{"formula": "AlCl₃/Ru(0001) adsorption system", "xc": "optB88-vdW//rev-vdW-DF2", "remark": "the same calculation in rev-vdW-DF2 missed its lab check; some starts fell apart, so it may be short-lived", "E_ads (negative if bound) [eV]": -2.30, "E_f [reference phases: Al(s), HCl(g), H₂(g)] [eV]": -5.59}
{"formula": "amorphous MoO3 with 4.1 OH per nm² (a model of molybdenum's native oxide)", "case": "reaction [C4H9S]* + MoO2Cl2 → Cl* + [C4H9S]MoO2Cl at a full inhibitor layer of butanethiol (bound by BuSH + OH* → C4H9S* + H2O; 4.1 per nm²), 1.46 nm² cell, gas at 10 Pa", "xc": "transition-state theory on r²SCAN+rVV10", "remark": "not checked against measurements; no saddle was found; one patch of a glass that a learned potential made; the products lie above the transition state; with estimated vibrations", "log10(net TOF / s⁻¹) at 250 °C, without competing reactions": -8.8, "log10(net TOF / s⁻¹) at 400 °C, without competing reactions": -5.6, "log10(net TOF / s⁻¹) at 550 °C, without competing reactions": -3.5}
{"formula": "ethylenediamine-promoted Si–O bond hydrolysis of the SiO₂ cluster model Si(OH)F₂-OSiH₃ in water", "case": "associative pathway, 3 additional explicit waters, etchant concentration 1 mol/L", "xc": "ωB97M-V/SMD//B3LYP-D4", "remark": "this method missed its lab check", "Gibbs free energy barrier at 25 °C (largest rise from the reactants or any preceding minimum, including off-path minima) [kJ/mol]": 49.5, "log10 of the Eyring rate constant per bond (s⁻¹) at 25 °C and 1 M etchant": 4.1}
{"formula": "6-atom copper cluster supported on monolayer SnS₂ in the 1T phase", "case": "lowest-energy flat-lying configuration", "xc": "r²SCAN+rVV10", "remark": "the flat form isn't level", "shortest Cu-Cu internuclear distance in the cluster [angstrom]": 2.32, "d_min(S_surf) [angstrom]": 2.16, "net atomic charge summed over the cluster, Bader method [e]": 1.49, "net spin magnetization of the cluster by Hirshfeld partitioning [Bohr magnetons]": 0.0, "E_adh, frozen free-cluster reference (positive = bound) [eV]": 6.66}
{"formula": "gas-phase ion-pair formation e⁻ + CF3COMe → CF3C(O)CH2⁺ (rearranged) + H⁻ + e⁻", "case": "parent molecule: 1,1,1-trifluoroacetone", "xc": "B2GP-PLYP-D3(BJ)//ωB97X-D3(BJ)", "remark": "not checked against measurements", "minimum energy thermochemically required for the reaction at 0 K [eV]": 13.17}
{"formula": "isolated neutral Ni–Bi atom pair", "case": "lowest-energy electronic solution found, vs. two non-interacting atoms", "xc": "scalar-relativistic LDA", "remark": "not checked against measurements; lacks spin-orbit coupling, which matters here", "energy relative to the separated atoms at R = 1 Å [eV]": 192.2, "energy relative to the separated atoms at R = 1.1 Å [eV]": 119.6, "energy relative to the separated atoms at R = 1.2 Å [eV]": 74.44, "energy relative to the separated atoms at R = 1.3 Å [eV]": 46.01, "energy relative to the separated atoms at R = 1.4 Å [eV]": 28.04, "energy relative to the separated atoms at R = 1.5 Å [eV]": 16.53}
{"formula": "regular Hf-O bond near the a-HfO₂/a-InGa₃Zn₂O₈ interface", "case": "3.0 Å into the amorphous HfO2 from interface 1, total charge 0, reaction: Hf-O + H2 → Hf-H + H-O", "xc": "HISS", "remark": "one path at one site in one model; the reactants have a lower arrangement; the products have a lower arrangement; not checked against measurements", "ΔE_rxn [eV]": 0.07}
{"formula": "thermal-mode ALD Ir on Ir(111) (precursor: Ir(2,4-pentanedionate)(CO)₂, co-reactant: H₂)", "case": "doses: 10 Pa for 2 s then 100 Pa for 10 s, with 5 s purges, acac: acetylacetonate", "xc": "a mean-field microkinetic model on rev-vdW-DF2 (worse than guessing on published processes)", "remark": "this model missed its lab check; the model has no sink for the precursor's carbon, so any that stays limits growth; no sign that the precursor is stable; rests on which adsorbates are assumed to crowd each other; the precursor may go on decomposing, so the real window may end far lower; the film may be impure", "upper bound of the ALD temperature window, 50–400 °C scan [°C]": 150}
{"formula": "hydroxylated α-quartz SiO₂(0001) with 9.7 geminal silanols per nm²", "case": "etch step (*O)SiF3 + HF(g) → *OH + SiF4(g) (HF breaking the last Si-O back bond; once the site has reacted with 1 HF), lateral cell area of 1.44 nm²", "xc": "ωB97M-V//r²SCAN+rVV10", "remark": "r2SCAN+rVV10 missed its lab check on barriers; a higher saddle may lie on the way", "intrinsic activation energy (relative to the adsorbed reactant) [eV]": 1.52, "saddle-point energy relative to the separated reactants [eV]": 1.06, "energy barrier of the back reaction from the adsorbed products [eV]": 1.57}
{"formula": "gaseous GeH2(thf)", "case": "name: dihydrido(tetrahydrofuran)germanium", "xc": "ωB97M-V without VV10//ωB97X-D3(BJ)", "molecular dipole moment [D]": 4.71}
{"formula": "aqueous-phase [Ga(C₄H₅O₆)(H₂O)₅]2+", "case": "octahedral, singlet, ligand bound by 1 carboxyl O, protonated at alcohol O ×2 and carboxyl O; ligand, in any protonation state: L-tartrate", "xc": "ωB97M-V/SMD//B3LYP-D4 with no outer waters", "E(HOMO) [eV]": -10.507, "lowest unoccupied molecular orbital (LUMO) energy (state may be diffuse) [eV]": 0.224, "continuum solvation energy [kJ/mol]": -1074.0, "electric dipole moment μ (centre-of-mass origin) [D]": 32.34}
{"formula": "one Cs atom on free-standing pristine monolayer 1H-TaS2", "case": "at the transition state for passing through", "xc": "rev-vdW-DF2", "perpendicular distance from the mid-plane of the sheet [angstrom]": 0.13, "Bader partial charge of cesium [e]": 0.57, "Hirshfeld spin population of Cs, N↑ − N↓ [Bohr magnetons]": 0.00, "total magnetisation [Bohr magnetons]": 0, "distance of closest approach between Cs and Ta atoms [angstrom]": 2.58, "distance of closest approach between Cs and S atoms [angstrom]": 2.76}
{"formula": "the reaction cyclo[C(CH2CH3)(SiCl3)CHCHCHCH]* → cyclo[C(CH2CH3)(SiCl2)CHCHCHCH]* + Cl* on Ru/Si-terminated CsCl-type RuSi(110)", "xc": "harmonic transition-state theory on RPBE//rev-vdW-DF2", "log10 of the reverse rate coefficient in s⁻¹ per surface site at 300 °C, for unit coverages of the reacting species": -3.4, "log10 of the reactive sticking coefficient at 300 °C": -25.4}
{"formula": "pristine Cu(111) compared to a-SiO₂ with a surface OH density of 4.1 per nm²", "case": "initial uptake of pentakis(dimethylamido)tantalum after the inhibitor butanethiol (100 Pa; a layer with a one-molecule gap in each cell wherever it stays), gas-phase precursor at a pressure of 10 Pa", "xc": "transition-state theory on rev-vdW-DF2//r²SCAN+rVV10 (no better than guessing on published processes)", "remark": "this method missed its lab check on sticking probabilities; first steps on ideal surfaces, not a film's selectivity; one patch of a glass that a learned potential made; the limits are for a further step that takes 1 s or no time; the slab has a lower form; this approach missed its lab check on selectivity; uptake on Cu(111) is rough", "lower limit of log10 of the uptake-rate ratio Cu(111)/SiO₂ at 150 °C": -39.6, "lower limit of log10 of the uptake-rate ratio Cu(111)/SiO₂ at 250 °C": -33.1, "upper limit of the log10 uptake-rate ratio Cu(111)/SiO₂ at 150 °C": -31.2, "upper limit of the log10 uptake-rate ratio Cu(111)/SiO₂ at 250 °C": -26.3}
{"formula": "atomic H adsorbed on Si-terminated CoSi2(111) precovered with 13.5 Si per nm²", "case": "1.12 nm² cell", "xc": "rev-vdW-DF2", "net Bader charge of the adsorbate [e]": -0.60, "work-function difference between the surface with and without the adsorbate [eV]": -0.09, "ω_max of the adsorbate (harmonic) [cm^-1]": 2048}
{"formula": "AlTi", "sg": "No. 123", "case": "interstitial carbon atom, C incorporated from CH₄ with loss of H₂, at its preferred site coordinated to 2 Al and 4 Ti", "xc": "RPBE on rescaled r²SCAN geometries", "remark": "not checked against measurements; run without spin, though r2SCAN would give the crystal moments", "solution energy without ZPE correction [eV]": 0.78, "solution energy including r2SCAN zero-point energy [eV]": 0.24}
{"formula": "the reaction CH3C(O)NCH2* + O* → CH3C(O)NCH* + OH* on Rh(111)", "xc": "harmonic transition-state theory on r²SCAN+rVV10//rev-vdW-DF2", "remark": "the same calculation in rev-vdW-DF2 missed its lab check on barriers; the slab's lower magnetic state isn't used", "log10(kf/s⁻¹) at 200 °C, per site at unit coverages": -2.5, "log10(kf/s⁻¹) at 300 °C, per site at unit coverages": 0.3, "log10(kf/s⁻¹) at 400 °C, per site at unit coverages": 2.3, "log10 of the reverse rate coefficient in s⁻¹ per surface site at 300 °C, for unit coverages of the reacting species": 2.1}
{"formula": "bare TiN(100)", "case": "reaction MoO2Cl2 → MoO2Cl* + Cl* at a full inhibitor layer of ethanethiol (bound by EtSH → C2H5S* + ½ H2; 5.0 per nm²), 1.78 nm² cell", "xc": "rev-vdW-DF2//r²SCAN+rVV10", "remark": "not checked against measurements; from a constrained structure, not a true saddle", "ΔE‡ relative to the separated reactants [eV]": -1.35, "change in transition-state energy due to the inhibitor (inhibited − uninhibited, most favorable site on each) [eV]": 1.90}
{"formula": "bimolecular gas-phase abstraction step H + VCl₄ → VCl₃ + HCl", "xc": "PBE0-D3(BJ)//ωB97X-D3(BJ)", "remark": "the same calculation in ωB97M-V missed its lab check on transition metals' reaction enthalpies", "enthalpy change from reactants to products at 298 K [kJ/mol]": -134.7}
{"formula": "isolated neutral Rb–Y atom pair", "case": "screened-to-unscreened ratio of the internuclear potential, for the lowest state found", "xc": "scalar-relativistic r²SCAN", "remark": "not checked against measurements", "ratio of the interatomic potential to the unscreened nuclear Coulomb repulsion at 0.3 Å": 0.132, "ratio of the interatomic potential to the unscreened nuclear Coulomb repulsion at 0.35 Å": 0.103, "ratio of the interatomic potential to the unscreened nuclear Coulomb repulsion at 0.4 Å": 0.0817, "ratio of the interatomic potential to the unscreened nuclear Coulomb repulsion at 0.45 Å": 0.0671, "ratio of the interatomic potential to the unscreened nuclear Coulomb repulsion at 0.5 Å": 0.0544, "ratio of the interatomic potential to the unscreened nuclear Coulomb repulsion at 0.6 Å": 0.0352}
{"formula": "amorphous In-Ga-Zn oxide (In:Ga:Zn = 1:3:6)", "case": "O atom (neighbours Ga at 1.85 Å (which has 4 O), Zn at 1.90 Å (4 O), Ga at 1.90 Å (4 O)), defect-free, quenched sample 4", "xc": "LAK ΔSCF on r²SCAN geometries", "remark": "not checked against measurements; a learned potential made the glass", "O 1s BE shift vs. mean O BE of the defect-free film [eV]": 0.53}
{"formula": "Sn₅Ba", "sg": "No. 191", "case": "at the r2SCAN equilibrium geometry", "xc": "r²SCAN + Boltzmann transport with a constant mean free path", "remark": "this method missed its lab check; the bands' parts of the mean Hall coefficient nearly cancel, so unequal scattering could change even its sign; so anisotropic that a polycrystal's value can lie far from the mean", "apparent carrier density 1/(e·abs(⟨RH⟩)) at 295 K [×10²² cm⁻³]": 8.81, "carrier Hall mobility normalised to a mean free path of 1 nm at 295 K [cm² V⁻¹ s⁻¹]": 0.546}
{"formula": "free-standing fluorite (Fm-3m) CeO₂(110) slab with 8 cation layers", "case": "after replacement of 2 O with 2 NH per 42 Å² on each of the two surfaces", "xc": "HSE06 on r²SCAN+rVV10 geometries", "remark": "not checked against measurements; sensitive to the arrangement of H; the k-mesh can miss a band edge", "VBM depth below the mean vacuum level of the two faces [eV]": 5.02, "EA (average of both surfaces) [eV]": 2.68, "calculated Eg (counting any surface states) [eV]": 2.34}
{"formula": "gas-phase reaction Se(NEt2)2 + H2O → Se(NEt2)(OH) + HNEt2", "xc": "ωB97M-V//PBE0-D3(BJ)", "remark": "not checked against measurements; the barrier from the reactants' complex may be much higher", "enthalpy of activation at 298 K (one step, relative to separated reactants) [kJ/mol]": 125.3, "one-step Gibbs activation energy at 298 K and 1 bar with respect to the free reactants [kJ/mol]": 171, "one-step Gibbs activation energy at 500 K and 1 bar with respect to the free reactants [kJ/mol]": 203, "one-step Gibbs activation energy at 700 K and 1 bar with respect to the free reactants [kJ/mol]": 235}
{"formula": "gaseous PHEt⁺", "case": "rearranged, cation of: ethylhydridophosphorus", "xc": "ωB97M-V//ωB97X-D3(BJ)", "lowest-energy spin multiplicity": 1}
{"formula": "Mo(110) bearing 3.6 terrace F per nm²", "case": "etch step *MoF2 + *F → MoF3(g) (the Mo is an adatom, and takes F from the terrace), lateral cell area of 1.12 nm²", "xc": "r²SCAN+rVV10", "Mo-F separation at the saddle point (bond formed in the reaction) [angstrom]": 2.22, "Mo-F interatomic distance at the saddle point, shorter of two bonds the reaction breaks [angstrom]": 2.66, "Mo-F interatomic distance at the saddle point, longer of two bonds the reaction breaks [angstrom]": 3.46, "lower-bound estimate of the imaginary harmonic frequency at the transition state [cm^-1]": 112}
{"formula": "a-InGaZnO₄ (cooling rate 270 K/ps)", "case": "O atom (bonded to 3 In and 1 Ga; 2.62 Å from the defect) at an O vacancy holding one H (charge +1; as H on metal; the missing O was bonded to 2 In and 2 Zn; nearest metals In at 1.9 Å, In at 2.4 Å, Zn at 2.8 Å, Zn at 2.8 Å and Zn at 3.0 Å)", "xc": "HSE06 on r²SCAN geometries", "remark": "such values missed their lab check; a learned potential made the glass; the sign means little, as η is near 1", "¹⁷O quadrupole coupling constant (C_Q) [MHz]": -2.58}
{"formula": "initially bare amorphous Al2O3, after adsorbing 14.4 HF per nm²", "case": "1.11 nm² cell", "xc": "r²SCAN+rVV10", "remark": "a rebuilt layer, which a real surface needn't reach; one patch of a glass that a learned potential made; the slab may be too thin", "average Bader charge, before surface modification, on surface O atoms that receive 1 added H [e]": -1.71, "post-modification mean Bader charge of surface O bound to 1 added H [e]": -1.50, "mean interatomic distance, prior to modification, along the O–Al back bonds that stay intact, for surface O binding 1 added H [angstrom]": 1.767, "mean O–Al back-bond length after modification, intact back bonds of surface O bonded to 1 added H [angstrom]": 1.853}
{"formula": "Mg substituting for Si at the (112)[1-10] symmetric tilt grain boundary in C11b MoSi2", "case": "most stable site, one solute atom per 0.82 nm²", "xc": "r2SCAN", "shortest Mg-Si distance from the solute [angstrom]": 2.51, "shortest Mg-Mo distance from the solute [angstrom]": 2.72, "Bader partial charge of the Mg impurity atom [e]": 1.59, "site volume of the Mg solute from Voronoi tessellation [Å^3]": 17.0}
{"formula": "Si at the Σ5 (310)[001] symmetric tilt grain boundary in bcc W", "case": "substituting on the most open W site, one solute atom per 0.79 nm²", "xc": "r2SCAN", "remark": "this method missed its lab check", "E_seg vs. substitutional solute in bulk W (E_seg < 0: segregation favored) [eV]": -0.45}
{"formula": "amorphous multicomponent oxide with In, Ga and Zn cations in a mole ratio of 1:2:1", "case": "O atom (neighbours Ga at 1.84 Å (which has 4 O), Ga at 1.89 Å (4 O), In at 2.17 Å (5 O); 2.66 Å from the defect) at an O vacancy (charge 0; the missing O was bonded to 3 Ga; nearest metals Ga at 1.6 Å, Ga at 1.6 Å, Ga at 2.4 Å, Ga at 3.2 Å and Zn at 3.4 Å)", "xc": "LAK with a full core hole on r²SCAN geometries", "remark": "such values missed their lab check; a learned potential made the glass", "oxygen K-edge absorption threshold shift ΔE relative to the same atom in the absence of the defect [eV]": -0.23, "O K-edge absorption centroid shift relative to the same atom without the defect [eV]": 0.07}
{"formula": "HfSiO₄", "sg": "No. 141", "case": "silicon monovacancy neighboring an oxygen monovacancy, lowest-energy configuration for each charge state", "xc": "r2SCAN", "remark": "not checked against measurements", "trace of the relaxation volume tensor for q = -3, EF at the VBM [Å^3]": 8.0, "Ω_rel for q = -3 with EF at the conduction-band minimum [Å^3]": -3.9}